| crystal | method | remark | result |
|---|---|---|---|
| non-crystalline Si0.68Ca0.32O0.517N0.775 | r²SCAN+rVV10 | a learned potential made the glass; this method failed its lab check; its conductivities tend to be low | 100 K thermal conductivity by the Allen-Feldman (AF) method 0.446 W/mK; 150 K thermal conductivity by the Allen-Feldman (AF) method 0.655 W/mK; 200 K thermal conductivity by the Allen-Feldman (AF) method 0.805 W/mK; 250 K thermal conductivity by the Allen-Feldman (AF) method 0.913 W/mK; 400 K thermal conductivity by the Allen-Feldman (AF) method 1.10 W/mK; 500 K thermal conductivity by the Allen-Feldman (AF) method 1.16 W/mK |
| non-crystalline C73H27 (density 2.692 g/cm³) | r²SCAN+rVV10 | a learned potential made the glass; the glass is under strong stress; this method failed its lab check; its conductivities tend to be low | 600 K thermal conductivity by the Allen-Feldman (AF) method 2.92 W/mK |
| amorphous C93H7 at 2.508 g/cm³ | r²SCAN+rVV10 | a learned potential made the glass; this method failed its lab check; its conductivities tend to be low | 600 K thermal conductivity by the Allen-Feldman (AF) method 2.77 W/mK |
| non-crystalline 71SnO2–29ZrO2 (mol%) | r²SCAN+rVV10 | a learned potential made the glass; this method failed its lab check; its conductivities tend to be low | 600 K thermal conductivity by the Allen-Feldman (AF) method 1.02 W/mK |
| non-crystalline 83.4SnO2–7Ga2O3–9.6ZnO (mol%) | r²SCAN+rVV10 | a learned potential made the glass; this method failed its lab check; its conductivities tend to be low | 600 K thermal conductivity by the Allen-Feldman (AF) method 0.945 W/mK |
| non-crystalline N52Si48 (density 2.539 g/cm³) | r²SCAN+rVV10 | a learned potential made the glass; this method failed its lab check; its conductivities tend to be low | 600 K thermal conductivity by the Allen-Feldman (AF) method 1.31 W/mK |
| amorphous Si65Mg35 oxide | r²SCAN+rVV10 | a learned potential made the glass; this method failed its lab check; its conductivities tend to be low | 600 K thermal conductivity by the Allen-Feldman (AF) method 1.18 W/mK |
| non-crystalline 68.4SnO2-31.6In2O3 (mol%) | r²SCAN+rVV10 | a learned potential made the glass; this method failed its lab check; its conductivities tend to be low | 600 K thermal conductivity by the Allen-Feldman (AF) method 0.910 W/mK |
| non-crystalline As30Ge20Te50 | r²SCAN+rVV10 | a learned potential made the glass; this method failed its lab check; its conductivities tend to be low | 600 K thermal conductivity by the Allen-Feldman (AF) method 0.137 W/mK |
| non-crystalline C48B26N26 (density 2.574 g/cm³) | r²SCAN+rVV10 | a learned potential made the glass; this method failed its lab check; its conductivities tend to be low | 600 K thermal conductivity by the Allen-Feldman (AF) method 2.69 W/mK |
| non-crystalline Si0.58Al0.3Zr0.12O1.023N0.551 | r²SCAN+rVV10 | a learned potential made the glass; this method failed its lab check; its conductivities tend to be low | 600 K thermal conductivity by the Allen-Feldman (AF) method 1.34 W/mK |
| non-crystalline Ge18Te44Se38 | r²SCAN+rVV10 | a learned potential made the glass; this method failed its lab check; its conductivities tend to be low | 600 K thermal conductivity by the Allen-Feldman (AF) method 0.129 W/mK |